{"compound": "HfNbGe2O8", "space_group": "I-4", "method": "AM05", "theoretical bandgap [eV]": 0.00}
{"compound": "AuCuSn₂", "space_group": "P6̄m2", "system": "+0.8% biaxial strain in the (0001) plane", "method": "RPBE", "density of states within about 0.2 eV of the Fermi energy [states/eV per atom]": 0.358}
{"compound": "ordered PtNiSi₀.₅Ge₁.₅", "space_group": "Pm", "method": "rSCAN", "theoretical bandgap [eV]": 0.00}
{"compound": "IrCo₃", "space_group": "Cmmm", "system": "+3% biaxial strain in the (001) plane", "method": "PBEsol", "cell length a [Å]": 5.216, "unit-cell edge length b [Å]": 7.288, "lattice constant c [Å]": 2.520, "theoretical density [g cm⁻³]": 12.79, "average nearest-neighbor distance [Å]": 2.520, "d_min(Ir–first shell) [Å]": 2.520}